* MoAl12 (Im-3), -1% uniaxial strain along [111]: DFT (PBEsol) unit cell dimension a 7.525 Å, theoretical density 3.272 g/cm^3, nearest-neighbor distance averaged over all atoms 2.710 Å, shortest Al nearest-neighbour distance 2.703 Å, d_max from Al to its first coordination shell 2.883 Å, mean transverse strain ε_trans 0.270 % [experiment: unstrained MoAl12 (Im-3): density = 3.28 g/cm³ (pycnometric); unstrained MoAl12 (body-centred cubic, Im-3): a = 7.575 Å]
* ordered PtGe₀.₅Si₀.₅ (P2₁): MACE-MPA-0 (machine-learned potential) (remark: doubtful) V/N 15.9 Å³ per atom
* monoclinic ZrO2 (P21/c), +3.6% shear strain between [010] and [001]: rigid-ion Morse (force field) ΔE vs. the undeformed cell 7.203 meV atom⁻¹, shear stress 5.419 GPa
* Mn₂V₅B₇ (Cmmm): DFT (PBE) formation enthalpy -0.20 eV/atom